Simulation summary

Compound & Symmetry & System & Theory & Remark & Valence band maximum below the vacuum level [eV] & lab value \\
\hline
Ca$_3$BN$_3$(1 1 0) slab & #123 & slab thickness = 7.6 Å & HSE06@PBE & - & 3.68 & - \\
Al$_2$InN$_2$As(11$\bar{2}$0) slab & #156 & slab thickness = 5.2 Å & DFT (LDA) & - & 4.93 & - \\
BiSeCl & Pnma & (001) surface, 15.0 Å film & DFT-PBEsol & - & 5.95 & - \\
CdZn2S2Se & Imm2 & (100) surface, 6.0 Å film & HSE06@PBE & - & 6.52 & - \\
AlIn$_2$P$_2$Sb(0 1 0) slab & #44 & slab thickness = 4.2 Å & PW91 & - & 4.62 & - \\
orthorhombic BaCl2 & Pnma & (001) surface, 9.4 Å film & DFT-PBEsol & - & 6.85 & - \\
Ge-I(0 0 1) slab & - & 13.0 Å thick hydrogen-passivated film & HSE03 & - & 4.90 & - \\
α-PbF2 & Pnma & (001) surface, 11.5 Å film & DFT (r2SCAN) & - & 6.60 & - \\
KO3Cl & - & (010) film, about 8 Å thick & DFT (r2SCAN) & - & 6.96 & - \\
Ti$_2$AsPCl$_2$ & #6 & sheet, 1-layer & DFT (LDA) & doubtful & 5.38 & - \\
tin oxide (SnO$_2$) & #152 & (0001)-oriented surface, slab thickness = 8.3 Å & DFT-PBEsol & - & 7.38 & SnO2 (P42/mnm): ionisation energy 8.6 eV \\
CdBeSSe(11$\bar{2}$0) slab & #160 & slab thickness = 7.7 Å & DFT-PBE & - & 6.03 & - \\